Computed values

Calculations on germanium substituting for silicon (Ge_Si) (3-fold site) in lanthanum platinum silicide LaPtSi2 in C2/c, no. 15 (1 out of 16) with SOGGA yield a density of states N(E) averaged over approximately EF ± 0.4 eV of 0.373 states/eV per atom.

Calculations on a neutral vacancy on the boron sublattice (V_B) in chromium cobalt boride CrCoB in Fmmm, no. 69 (36 atoms per supercell) with r²SCAN (remark: doubtful) yield a density of states N(E) averaged over approximately EF ± 0.4 eV of 0.693 states/eV per atom, a spin polarization around the Fermi energy of -12.55 %, a total spin moment ms of the cell of 17.61 μ_B and a maximum local spin moment of 1.527 μ_B.